Computed values

[PBEsol on r²SCAN geometries] NbAl3 (I4/mmm), vacancy-mediated Sn diffusion, on Al's site, paired with a vacancy of Al, rich limits set by the pure elements or spontaneous vacancies, ignoring other compounds (remark: the same calculation in r2SCAN missed its lab check; diffusion in real samples may be far faster): activation energy for diffusion including vacancy formation in the niobium-rich limit = 2.27 eV, activation energy for diffusion including vacancy formation in the aluminum-rich limit = 2.84 eV
[r2SCAN] OsAl (Pm-3m), vacancy-mediated Fe diffusion, on Al's site, paired with a vacancy of Al, rich limits set by the pure elements or spontaneous vacancies, ignoring other compounds (remark: this method missed its lab check; diffusion in real samples may be far faster): activation energy for diffusion including vacancy formation in the osmium-rich limit = 7.01 eV, activation energy for diffusion including vacancy formation in the aluminum-rich limit = 7.90 eV
[r2SCAN] Ni2Si (Pnma), vacancy-mediated Sn diffusion, on Ni's site, paired with a vacancy of Ni, axes b < a < c, rich limits set by the pure elements or spontaneous vacancies, ignoring other compounds (remark: this method missed its lab check; an upper bound; diffusion in real samples may be far faster): activation energy for diffusion including vacancy formation in the nickel-rich limit = 2.05 eV, activation energy for diffusion including vacancy formation in the silicon-rich limit = 1.26 eV
[r2SCAN] ScAl (Pm-3m), vacancy-mediated Sb diffusion, on Sc's site, paired with a vacancy of Sc, rich limits set by the pure elements or spontaneous vacancies, ignoring other compounds (remark: this method missed its lab check; the whole cell distorts, so it may depend on the cell's size; may not be converged with the cell's size; an upper bound; diffusion in real samples may be far faster): activation energy for diffusion including vacancy formation in the scandium-rich limit = 1.79 eV, activation energy for diffusion including vacancy formation in the aluminum-rich limit = 0.80 eV